{"formula": "La2FeCoO6", "sg": "R-3, #148", "xc": "r2SCAN", "density [g/cm^3]": 7.070, "mean nearest-neighbour (NN) spacing [angstrom]": 2.032, "a-axis lattice constant [angstrom]": 5.490, "unit cell dimension c [angstrom]": 13.19, "average distance between Co and its 6 nearest neighbours [angstrom]": 1.924, "average distance between Fe and its 6 nearest neighbours [angstrom]": 1.983}
{"formula": "Ba2CuGe3", "sg": "Fmmm, #69", "xc": "PBEsol", "density of electronic states g(E) within roughly 0.4 eV on either side of the Fermi level [states/eV per atom]": 0.383}
{"formula": "BaSrO2", "sg": "P4/mmm, #123", "xc": "r2SCAN", "GH [GPa]": 45.62, "isotropic Young's modulus in the Voigt–Reuss–Hill (VRH) scheme [GPa]": 115.6, "second-order elastic constant C11 [GPa]": 142.0, "second-order elastic constant C12 [GPa]": 57.60, "second-order elastic constant C13 [GPa]": 48.61, "second-order elastic constant C33 [GPa]": 151.9}
{"formula": "CsPS3", "sg": "Immm, #71", "xc": "HSE06", "enthalpy of formation [eV per atom]": -0.8}